MnInAlS4 (space group I-4); r2SCAN shifted to the HSE06 gap; onset of direct absorption at 1 per μm 3.41 eV; calculated onset above band gap 0.13 eV; onset of direct absorption at 10 per μm 3.90 eV; direct absorption at 589 nm 0.00 per μm; efficiency of an ideal solar cell 0.5 μm thick by direct absorption 1.8 %
As1 Na1 O5 Ti1 (space group P2₁/c, No. 14); r2SCAN shifted to the HSE06 gap; onset of direct absorption at 1 per μm 4.92 eV; calculated onset above band gap 0.10 eV; onset of direct absorption at 10 per μm 5.26 eV; direct absorption at 589 nm 0.00 per μm; efficiency of an ideal solar cell 0.5 μm thick by direct absorption 0.0 %
Tl₂(C₂H₂O₄)(C₂O₄) (space group P2₁/c, No. 14); r2SCAN+rVV10 shifted to the HSE06 gap; onset of direct absorption at 1 per μm 4.30 eV; calculated onset above band gap 0.19 eV; onset of direct absorption at 10 per μm 4.35 eV; direct absorption at 589 nm 0.00 per μm; efficiency of an ideal solar cell 0.5 μm thick by direct absorption 0.0 %
Ca1 F6 Sn2 (space group C2/c, No. 15); r2SCAN shifted to the HSE06 gap; onset of direct absorption at 1 per μm 4.58 eV; calculated onset above band gap 0.09 eV; onset of direct absorption at 10 per μm 4.70 eV; direct absorption at 589 nm 0.00 per μm; efficiency of an ideal solar cell 0.5 μm thick by direct absorption 0.0 %
fredrikssonite (Mg₂MnO₂(BO₃)); r2SCAN+U shifted to the HSE06 gap; onset of direct absorption at 1 per μm 2.94 eV; calculated onset above band gap 0.02 eV; onset of direct absorption at 10 per μm 4.88 eV; direct absorption at 589 nm 0.00 per μm; efficiency of an ideal solar cell 0.5 μm thick by direct absorption 4.6 %
hexagonal P4O10 (space group R3c); r2SCAN+rVV10 shifted to the HSE06 gap; onset of direct absorption at 1 per μm 8.08 eV; calculated onset above band gap 0.37 eV; onset of direct absorption at 10 per μm 8.80 eV; direct absorption at 589 nm 0.00 per μm; efficiency of an ideal solar cell 0.5 μm thick by direct absorption 0.0 %
Cs4 H5 Rb1 (space group R3̄m, No. 166); r2SCAN+rVV10 shifted to the HSE06 gap; onset of direct absorption at 1 per μm 3.29 eV; calculated onset above band gap 0.01 eV; onset of direct absorption at 10 per μm 3.97 eV; direct absorption at 589 nm 0.00 per μm; efficiency of an ideal solar cell 0.5 μm thick by direct absorption 2.3 %
K4Na2Si6O15 (space group C2/c); r2SCAN shifted to the HSE06 gap; onset of direct absorption at 1 per μm 6.25 eV; calculated onset above band gap 0.26 eV; onset of direct absorption at 10 per μm 7.96 eV; direct absorption at 589 nm 0.00 per μm; efficiency of an ideal solar cell 0.5 μm thick by direct absorption 0.0 %
SrAu2F8 (space group I-4); r2SCAN shifted to the HSE06 gap; onset of direct absorption at 1 per μm 4.78 eV; calculated onset above band gap 0.06 eV; onset of direct absorption at 10 per μm 6.39 eV; direct absorption at 589 nm 0.00 per μm; efficiency of an ideal solar cell 0.5 μm thick by direct absorption 0.0 %
C₁₅H₁₂BrFN₂O₄ (space group P1, No. 1); r2SCAN+rVV10 shifted to the HSE06 gap; onset of direct absorption at 1 per μm 3.99 eV; calculated onset above band gap 0.08 eV; onset of direct absorption at 10 per μm 5.39 eV; direct absorption at 589 nm 0.00 per μm; efficiency of an ideal solar cell 0.5 μm thick by direct absorption 0.0 %
Ga2 O8 Si2 Sr1 (space group P2₁/c, No. 14); r2SCAN shifted to the HSE06 gap; onset of direct absorption at 1 per μm 6.69 eV; calculated onset above band gap 0.73 eV; onset of direct absorption at 10 per μm 7.28 eV; direct absorption at 589 nm 0.00 per μm; efficiency of an ideal solar cell 0.5 μm thick by direct absorption 0.0 %
F2 Ni1 O4 (space group Pca2₁, No. 29); r2SCAN+rVV10 shifted to the HSE06 gap; onset of direct absorption at 1 per μm 3.17 eV; calculated onset above band gap 0.05 eV; onset of direct absorption at 10 per μm 3.20 eV; direct absorption at 589 nm 0.00 per μm; efficiency of an ideal solar cell 0.5 μm thick by direct absorption 2.9 %
Al1 In1 S3 (space group P6₁, No. 169); r2SCAN shifted to the HSE06 gap; onset of direct absorption at 1 per μm 3.59 eV; calculated onset above band gap 0.15 eV; onset of direct absorption at 10 per μm 3.94 eV; direct absorption at 589 nm 0.00 per μm; efficiency of an ideal solar cell 0.5 μm thick by direct absorption 0.9 %
C₁₀H₈N₂O₂S₂Sn (space group P1̄, No. 2); r2SCAN+rVV10 shifted to the HSE06 gap; onset of direct absorption at 1 per μm 3.45 eV; calculated onset above band gap 0.12 eV; onset of direct absorption at 10 per μm 3.72 eV; direct absorption at 589 nm 0.00 per μm; efficiency of an ideal solar cell 0.5 μm thick by direct absorption 1.4 %
Ag1 O8 Rb1 Re2 (space group C2/m, No. 12); r2SCAN shifted to the HSE06 gap; onset of direct absorption at 1 per μm 4.30 eV; calculated onset above band gap 0.08 eV; onset of direct absorption at 10 per μm 4.66 eV; direct absorption at 589 nm 0.00 per μm; efficiency of an ideal solar cell 0.5 μm thick by direct absorption 0.0 %
Mg2ZnWN4 (space group I-42m); r2SCAN shifted to the HSE06 gap; onset of direct absorption at 1 per μm 4.05 eV; calculated onset above band gap 0.84 eV; onset of direct absorption at 10 per μm 4.44 eV; direct absorption at 589 nm 0.00 per μm; efficiency of an ideal solar cell 0.5 μm thick by direct absorption 0.1 %
Ca1 O4 Te1 (space group P2₁/c, No. 14); r2SCAN shifted to the HSE06 gap; onset of direct absorption at 1 per μm 3.84 eV; calculated onset above band gap 0.34 eV; onset of direct absorption at 10 per μm 4.99 eV; direct absorption at 589 nm 0.00 per μm; efficiency of an ideal solar cell 0.5 μm thick by direct absorption 0.3 %
Li1 Nb1 O3 (space group P4mm, No. 99); r2SCAN shifted to the HSE06 gap; onset of direct absorption at 1 per μm 4.17 eV; calculated onset above band gap 0.73 eV; onset of direct absorption at 10 per μm 5.21 eV; direct absorption at 589 nm 0.00 per μm; efficiency of an ideal solar cell 0.5 μm thick by direct absorption 0.0 %
C₈H₂₂MnSi₂ (space group P1̄, No. 2); r2SCAN+rVV10 shifted to the HSE06 gap; onset of direct absorption at 1 per μm 4.68 eV; calculated onset above band gap 0.02 eV; onset of direct absorption at 10 per μm 4.69 eV; direct absorption at 589 nm 0.00 per μm; efficiency of an ideal solar cell 0.5 μm thick by direct absorption 0.0 %
Ba1 O4 Te1 (space group I4₁/a, No. 88); r2SCAN shifted to the HSE06 gap; onset of direct absorption at 1 per μm 4.67 eV; calculated onset above band gap 0.05 eV; onset of direct absorption at 10 per μm 5.15 eV; direct absorption at 589 nm 0.00 per μm; efficiency of an ideal solar cell 0.5 μm thick by direct absorption 0.0 %
TlAg2AsCl6 (space group R3); r2SCAN+rVV10 shifted to the HSE06 gap; onset of direct absorption at 1 per μm 3.80 eV; calculated onset above band gap 0.12 eV; onset of direct absorption at 10 per μm 4.14 eV; direct absorption at 589 nm 0.00 per μm; efficiency of an ideal solar cell 0.5 μm thick by direct absorption 0.3 %
Rb4Mg3H10 (space group Cmce); r2SCAN shifted to the HSE06 gap; onset of direct absorption at 1 per μm 4.84 eV; calculated onset above band gap 0.38 eV; onset of direct absorption at 10 per μm 5.31 eV; direct absorption at 589 nm 0.00 per μm; efficiency of an ideal solar cell 0.5 μm thick by direct absorption 0.0 %
C₇H₆ClNO₅ (space group P1̄, No. 2); r2SCAN+rVV10 shifted to the HSE06 gap; onset of direct absorption at 1 per μm 3.30 eV; calculated onset above band gap 0.11 eV; onset of direct absorption at 10 per μm 3.40 eV; direct absorption at 589 nm 0.00 per μm; efficiency of an ideal solar cell 0.5 μm thick by direct absorption 1.8 %
Br8 Ca2 Np1 Rb1 (space group P2/m, No. 10); r2SCAN+rVV10 shifted to the HSE06 gap; onset of direct absorption at 1 per μm 4.88 eV; calculated onset above band gap 1.12 eV; onset of direct absorption at 10 per μm 5.10 eV; direct absorption at 589 nm 0.00 per μm; efficiency of an ideal solar cell 0.5 μm thick by direct absorption 0.0 %